DFT results

| compound | symmetry | system | theory | ⟨d_NN⟩ [Å] | film thickness t from the outermost nuclear positions [Å] | shortest interatomic distance [Å] |
|---|---|---|---|---|---|---|
| (110)-oriented HfV2WN2 surface | P4mm | 8.7 Å thick film | r²SCAN | 2.062 | 6.897 | 1.928 |
| CrRh2 | I4/mmm | (110) surface, 9.4 Å film | r²SCAN | 2.441 | 7.623 | 2.366 |